Calculated properties

We ran r²SCAN on a regular As-As bond with added 2 F near the interface of Al₂O₃ on As-terminated GaAs(001) (1.0 Å deep in GaAs, interface 1, top As-terminated GaAs(001)/Al₂O₃ interface) (remark: one site in one model; not checked against measurements) and found that its binding energy (positive if bound) relative to 2 free F atoms (charge 0 before and after) is 8.97 eV.
When O vacancy with 2 added F atoms near the monoclinic HfO₂(001)/amorphous SiO₂ interface (d = 0.8 Å from interface 2 into m-HfO₂) is calculated with r²SCAN (remark: one site in one model; not checked against measurements), the binding energy (positive if bound) relative to 2 free F atoms (charge 0 before and after) is 13.31 eV and the binding energy (positive if bound) relative to 2 free F atoms (Fermi level at the CBM of monoclinic HfO2) is 13.30 eV.